Calculated properties

scandium indium nitride (ScInN2), (11-20) film, about 7 Å thick, with Ga for the outermost Sc; PBEsol; ionization potential 5.7 eV
magnesium zinc oxide (MgZnO2) (R-3m), (11-20) surface plane, 5.9 Å film; LDA; ionization potential 5.1 eV
Ag2O, (111) film, about 11 Å thick, with Se for the outermost O; HSE06+D3(BJ); electron affinity 4.1 eV
GeSiC2 (R3m), (11-20) surface, 4.7 Å film, hydrogen-capped; PBEsol; electron affinity 2.3 eV
barium hafnium titanium oxide (Ba3HfTi2O9) (Cm), neutral vacant Ba site (site 1 of 3), 30-atom cell, from the pure elements; PBEsol; formation energy 8.8 eV
chalcopyrite MgGeAs2; PBEsol; lattice constant a 5.974 Å; lattice constant c 11.06 Å; density 4.152 g/cm³; mean distance to the nearest neighbour 2.484 Å; shortest distance between two atoms 2.440 Å
NbWSi4 (Cmmm), neutral Si vacancy (next to 3 Nb, 5 Si and 2 W), 36-atom cell; PBEsol; density of states within about 0.4 eV of the Fermi level 0.360 states/eV per atom
delta-Ni2Al3; PBE; density of states within about 0.4 eV of the Fermi level 0.293 states/eV per atom
BaSi (Cmcm), (100) surface, 7.4 Å film; PBEsol; work function 3.0 eV
(100) D022 Pt3V surface, 3.8 Å film; r2SCAN (remark: doubtful: it includes the strain energy of another functional's geometry); surface energy 2.3 J/m2
Mo4SSeTe6 (Pm), sheet, 1 layer; r2SCAN; density of states within about 0.2 eV of the Fermi level 0.287 states/eV per atom
indium aluminum antimonide (In2AlSb3) (P3m1), (11-20) surface plane, 9.1 Å film; PBEsol; surface energy 0.5 J/m2
TiWO4 (Pc); MACE-MPA-0 (machine-learned potential); elastic Debye temperature 396.2 K
Ni2AuSn (Fm-3m); SevenNet-0 (machine-learned potential); elastic constant C11 155.0 GPa; elastic constant C12 161.4 GPa; elastic constant C44 33.75 GPa
tetragonal γ-AlLiO2; PBEsol; hole mass (harmonic mean over directions) 2.511 m_e
(11-20) ZnCdSSe surface (R3m), 8.2 Å film; PBEsol+D3(BJ) (remark: doubtful: it includes the strain energy of another functional's geometry); surface energy 0.5 J/m2
tantalum niobium carbide (TaNbC2) (R-3m), (10-10) surface plane, 3.7 Å film; PBE; work function 3.7 eV
lithium iron phosphide (LiFeP) (P4/nmm), neutral vacant Fe site, 24-atom cell, from the pure elements; LDA; formation energy 1.9 eV
magnesium zinc oxide (Mg3ZnO4) (C2/m), (010) surface plane, 6.0 Å film; PBEsol; surface energy 2.1 J/m2
2H-SnS2 (P-3m1); HSE06@PBE; calculated smallest direct gap 2.545 eV [lab value: smallest direct gap = 2.88 eV (CdI2 type, single crystal, forbidden direct transitions, optical absorption)]
W3MoS4Se4, sheet; revPBE (remark: doubtful); ionization potential 5.7 eV
In3PAsSb (C2); mBJ; calculated band gap 0.5 eV
(11-20) AlBN2 surface (R3m), 4.3 Å film; PBE; surface energy 1.6 J/m2
Al2PAs (P3m1), (11-20) surface, 5.9 Å film; PBE; electron affinity 4.5 eV